Simulation summary

Calculations on NaAuSrSe2 in P2/c with revTPSS (remark: doubtful: it includes the strain energy of another functional's geometry) yield an E_f of -1.18 eV per atom.

Calculations on YCo2BGe in I4mm with MACE-MPA-0 (machine-learned potential) yield an E_f of -0.52 eV per atom.

Calculations on Ca2CN2Cl2 in C2/m with WC (remark: doubtful: it includes the strain energy of another functional's geometry) yield an E_f of -1.62 eV per atom.

With HSE, we obtain for YZrB4 in P6/mmm an E_f of -0.87 eV per atom.

With GGA-PBEsol, we obtain for TiPS in P4/nmm an E_f of -1.13 eV per atom.

Calculations on BeZnSn2As4 in I-42m with rSCAN (remark: doubtful: it includes the strain energy of another functional's geometry) yield an E_f of -0.26 eV per atom.

Calculations on Ti2VC2Si in P-6m2 with r2SCAN+D3(BJ)-ATM yield an E_f of -0.87 eV per atom.

With DFT-LDA, we obtain for CsZnAs in P6_3/mmc an E_f of -0.45 eV per atom.

With HSE, we obtain for In2GaAs2P in Cm (remark: doubtful: it includes the strain energy of another functional's geometry) an E_f of -0.38 eV per atom.

With GGA-PBEsol, we obtain for TaW4 in I4/mmm an E_f of -0.08 eV per atom.

With DFT-LDA, we obtain for Ti6Mn3TlIn2 in Cmmm an E_f of -0.27 eV per atom.

Calculations on trirutile ZnTa2O6 with r²SCAN yield an E_f of -2.78 eV per atom.

With HSE, we obtain for InTaO4 in P2_1/c an E_f of -2.41 eV per atom.

With HSE, we obtain for Cu2HgCl3I in P1 an E_f of -0.63 eV per atom.

Calculations on HfZrTiSe6 in P312 with rVV10 yield an E_f of -1.21 eV per atom.

With vdW-DF2, we obtain for LiAlS2 in R-3m an E_f of -1.28 eV per atom.

With PET-OMat-S (machine-learned potential), we obtain for Mg6AuAg in I4/mmm an E_f of -0.22 eV per atom.

With r²SCAN, we obtain for La4Ga2Sn3Ge3 in C2 an E_f of -0.71 eV per atom.

Calculations on MnCo4Ga3 in R-3m with HSE (remark: doubtful) yield an E_f of -0.21 eV per atom.

Calculations on Y4CNS2 in P2/m with OFR2 yield an E_f of -1.83 eV per atom.

Calculations on SnPtS2Se2 in P3m1 with DFT-LDA (remark: doubtful: it relaxed to a cell whose proportions differ from the given one's by over 8%) yield an E_f of -0.43 eV per atom.

Calculations on Na2ZrF6 in P-62m with r2SCAN+D3(BJ)-ATM yield an E_f of -3.65 eV per atom.

Calculations on Ti4BN3 in Pm-3m with mBEEF yield an E_f of -1.53 eV per atom.

With r2SCAN+rVV10, we obtain for Pd2CuGa in P4/mmm an E_f of -0.49 eV per atom.